Calculated properties

| Formula | Case | Method | Remark | Segregation energy from its most stable site in bulk Cu (negative if bound) (most stable site) [eV] |
|---|---|---|---|---|
| Cl at the Σ3 (111)[1-10] symmetric tilt grain boundary (coherent twin) in fcc Cu | 1.51 solute atoms per nm² | RPBE | the same calculation in r2SCAN missed its lab check; the solute's site lies off the boundary plane | 0.01 |